At the r²SCAN level, the (001) surface of W4Mo3 (space group C2/m) (5.2 Å film) shows a calculated E_gap of 0.0 eV. According to HSE06+D3, a two-dimensional (2D) nanosheet of ScPoBr (space group Pmmn, #59) (2-layer) has a calculated direct band gap of 1.097 eV. At the PET-OMat-S (machine-learned potential) level, intermetallic Fe2Co3 (space group R-3m, #166) (remark: not the ground state) shows a V/N of 11 Å³ per atom. According to r²SCAN, a (100) slab of Ni3GeSe4 (space group I-42m, #121) (8.1 Å thin film) has a calculated E_gap of 0.0 eV. According to r²SCAN, wakefieldite (YVO4) (remark: doubtful) has a hole effective mass (harmonic mean over directions) of 4.208 m0. According to r²SCAN, a (110) slab of intermetallic Co2CuAl3 (space group P4/mmm, #123) (6.0 Å thin film) has a vacuum work function of 4.9 eV. According to vdW-DF3-opt2, a sheet of PdTaF6 (space group C2/m) (2 layers) (remark: doubtful: the average over energy may be far from the value at the Fermi level itself, and can even change the other way) has a density of electronic states g(E) within roughly 0.2 eV on either side of the Fermi level of 0.618 states/eV per atom. At the MS1 level, MgHg4Se3STe (space group C222_1, #20) (remark: doubtful: it includes the strain energy of another functional's geometry) shows a formation energy referenced to the I-4m2 phases of MgHg4S4Te and MgHg4Se4Te of -13.14 meV per atom.